- Mo substituting for Co at the Σ11 (113)[1-10] symmetric tilt grain boundary in fluorite CoSi2, 1.07 solute atoms per nm²: DFT-PBEsol (remark: not checked against measurements) segregation energy at the most favorable site relative to the corresponding bulk CoSi2 site, negative if segregating -2.14 eV